Computed values

Compound; Symmetry; Case; Method; Magnetic moment [μB per atom]
LiFe₆Ge₄; R3̄m; (0001) surface plane, 19.1 Å film; GGA-PBEsol; 0.89
VPt3; Pm-3m; (111) surface, 9.0 Å film; r²SCAN; 0.28
FeRh; -; (110) film, about 10 Å thick; GGA-PBE; 2.12
GdPd₂P₂; I4/mmm; (100) surface plane, 8.2 Å film; PBE+U; 1.44
NbMn; Cmmm; (010) surface plane, 11.3 Å film; GGA-PBE; 0.42
Ti3Co3SiGe2; P-6; -; WC; 0.05
VNbN₂; P6̄m2; (112̄0) surface plane, 7.1 Å film; GGA-PBEsol; 0.18
α-Sr₂VO₄; -; (001) surface plane, 6.3 Å film; r²SCAN+rVV10; 0.14